hydroxylated monoclinic ZrO2(-111), with 4.5 bridging OH per nm², reaction Ru(dmbd)(CO)3 → Ru(dmbd)(CO)2* + CO (Ru(dmbd)(CO)3 = tricarbonyl(2,3-dimethylbutadiene)ruthenium), 1.33 nm² cell by optB88-vdW//r2SCAN+rVV10 (remark: not checked against measurements) → final-state energy with products adsorbed, relative to reactants at infinite separation 0.21 eV, overall energy change of reaction from isolated reactants to isolated products 0.36 eV, energy cost of desorbing the volatile by-product 0.15 eV